DFT results

Task: estimate the HSE03 result for a neutral Ir vacancy in HfZrIr4Zn2 (space group P4/mmm) (32-atom cell).
Answer: mean density of states in a window of roughly ±0.4 eV centred on E_F 0.210 states/eV per atom

Task: estimate the DFT (LDA) result for Pd2Ni2PtZr (space group Imm2).
Answer: mean density of states in a window of roughly ±0.4 eV centred on E_F 0.924 states/eV per atom